Q: What does ωB97M-V//ωB97X-D3(BJ) give for gaseous dmp⁻ (anion of: 3-dimethylaminopropyl radical)?
A: The ground-state spin multiplicity is 1.

Task: estimate the HSE06 ΔSCF on r²SCAN+rVV10 geometries result for a C atom (bonded to H and 2 C; one of 5 alike) of intact adsorbed aniline on amorphous Al2O3 with 7.2 F per nm² (coverage 0.90 per nm²) (remark: its lab check passed, but had no case like this; one small patch, and a learned potential made the glass; the surface is metastable, as it has a lower form; a bond of the surface opens).
Answer: core-level C 1s binding energy (from the vacuum level of the adsorbate-free surface, calibrated to one measured line) 290.96 eV

Task: estimate the r²SCAN+rVV10 result for tetragonal HfO2 (P42/nmc) (epitaxial constraint: polar phase (101), biaxial strain 0%, orientation chosen by lowest energy for this phase) (remark: this method missed its lab check).
Answer: energy relative to the polar Pca21 film 82.9 meV per formula unit

Q: What does r²SCAN+rVV10 give for the reaction [C2H3O2]* + MoCl5 → Cl* + [C2H3O2]MoCl4* at a full inhibitor layer of acetic acid (bound by AcOH + OH* → C2H3O2* + H2O; 4.5 per nm²), less one molecule per cell, on hydroxylated monoclinic ZrO2 (-111) surface with a bridging OH density of 4.5 nm⁻² (A = 1.33 nm² per cell) (remark: not checked against measurements; from a constrained structure, not a true saddle; the true top may be higher)?
A: The transition-state energy (relative to the separated reactants) is -1.00 eV.